Calculated properties

When Ba2P (space group I41/amd) (on the lattice of Sr2P) is calculated with DFT (PBEsol), the near-Fermi-level density of states (DOS, window half-width ≈ 0.2 eV) is 0.682 states/eV per atom, the ħω_p (directional average) is 2.437 eV, the ωp (basal plane) is 2.676 eV, the ħω_p,c is 1.867 eV, the orientationally averaged ρλ figure of merit is 32.86 10⁻¹⁶ Ω m² and the (ρλ)_ab is 27.52 10⁻¹⁶ Ω m².
When W3NbC2N2 (space group Pmm2) is calculated with DFT-LDA (remark: doubtful: it includes the strain energy of another functional's geometry), the formation energy per atom is -0.69 eV/atom.
When ZrNi5 (space group Cmmm) (-0.8% uniaxial strain along [010]) is calculated with EAM (force field) (remark: without LO-TO splitting), the highest Γ-point phonon frequency is 315 cm^-1.
When Mo2TiTe6 (space group C2/m) is calculated with BEEF-vdW (remark: doubtful), the near-Fermi-level density of states (DOS, window half-width ≈ 0.2 eV) is 0.395 states/eV per atom.